compound & symmetry & case & theory & remark & result \\
\hline
non-crystalline InGaZnO$_{4}$ formed by cooling at 3 kelvin per picosecond & - & In atom (neighbours O at 2.10, 2.15, 2.15, 2.15, 2.21 and 2.52 Å; nearest metal Zn at 2.92 Å; 3.08 Å from the defect) at interstitial H (charge 0; as H on metal; nearest metals Zn at 1.8 Å, Zn at 2.1 Å, In at 2.6 Å, Zn at 2.8 Å and In at 3.1 Å) & r2SCAN meta-GGA & a learned potential made the glass; the structure isn't a minimum in HSE06; this method's Ga and In couplings were 30 to 70% too small in two measured radicals; the isotropic part lacks core polarization; this form is never the stable one in HSE06 & isotropic ¹¹⁵In hyperfine coupling -20.4 MHz; principal ¹¹⁵In hyperfine value (smallest in size) -20.0 MHz; principal ¹¹⁵In hyperfine value (middle in size) -20.2 MHz; principal ¹¹⁵In hyperfine value (largest in size) -21.0 MHz \\
isolated neutral Pt–Hg atom pair & - & lowest state found, head-on (180° c.m. scattering), c.m. energies & scalar-relativistic r²SCAN & not checked against measurements & distance of closest approach (at 300 eV) 1.042 Å; distance of closest approach (at 1000 eV) 0.792 Å; distance of closest approach (at 3000 eV) 0.597 Å \\
elementary step MoO$_{2}$Br$_{2}$* → MoO$_{2}$Br* + Br* on H-covered Mo(110) with 10.7 preadsorbed H atoms per nm² & - & simulation cell of 1.12 nm² in the surface plane & r²SCAN+rVV10//rev-vdW-DF2 & the same calculation in rev-vdW-DF2 missed its lab check on clean surfaces' barriers; the layer rearranges into a higher form than its reference, and a lower one may exist & energy of the transition state relative to the gas-phase reactant -4.71 eV; energy of the transition state less that on the clean surface, both relative to the gas 1.04 eV \\
a-Ga-Zn-O (cation ratio Ga:Zn = 2:1) & - & O atom (bonded to 2 Ga and 1 Zn at 1.81 to 2.04 Å), quenched sample no. 2, free of defects & r²SCAN with semicore states & such values missed their lab check; a learned potential made the glass & quadrupole coupling C_Q of ¹⁷O 4.04 MHz \\
Pca2_1 HfO$_{2}$:(Y,Ti) with 12.5% Y and 6.25% Ti on the cation sublattice and 3.12% charge-compensating V_O on the O sublattice & - & unstressed, one Hf$_{26}$Y$_{4}$Ti$_{2}$O$_{62}$ special quasi-random structure, single-domain, long axis labelled 1, positive 3 along the polarization relative to the fluorite parent phase & r²SCAN+rVV10 & not checked against measurements; the polar phase is strongly distorted & elastic constant C44 78 GPa; elastic constant C55 71 GPa; elastic constant C66 93 GPa \\
wurtzite Ga$_{0.750}$La$_{0.250}$N, 180° domain wall, (10$\bar{1}$0) wall plane & - & inversion boundary IDB* with zigzag structure, one sample of random alloy disorder on 216 sites & r²SCAN on r²SCAN+rVV10 geometries & not checked against measurements; the walls aren't all flat & wall energy 95 mJ/m²; mean barrier for the wall to move one step, held flat 401 mJ/m² \\
zinc-blende ZnTe & - & Hf at the Zn position & HSE06 hybrid DFT & - & zero phonon line (electron capture at charge +2) 1.37 eV; relaxation energy (electron capture at charge +2) 0.16 eV; mean phonon energy (electron capture at charge +2) 20 meV; lower bound on the Huang Rhys factor (electron capture at charge +2) 8.0; classical barrier to nonradiative capture (electron capture at charge +2) 2.37 eV; emission peak if radiative (electron capture at charge +2) 1.22 eV \\
CdS & F-43m & extrinsic stacking fault on (111) & LDA on r²SCAN geometries & not checked against measurements & fault energy -4.6 mJ/m² \\